formula; system; theory; remark; average length of the bonds undergoing the stretching vibration [Å]
pristine Si(001)(2×1); band of the antisymmetric Si-H stretch of SiH2 bonded to two Ge (one mode per cell) at the reacting site after the step SiH2(g) → SiH2* (at the two atoms of one dimer (bare Ge and bare Ge)), cell area 2.4 nm²; DFT-PBEsol; the product may have lower forms; 1.498
SiO2(101) (α-cristobalite, 4.9 single silanols/nm²); band of the Hf-Cl stretch of Cl bonded to Hf (one mode per cell) at the reacting site after the step O-HfCl3* + NH3 → O-HfCl2(NH2)* + HCl (earlier: HfCl4 binds at O-H and loses Cl as HCl), cell area 1.6 nm²; DFT-PBEsol; the product may have lower forms; 2.324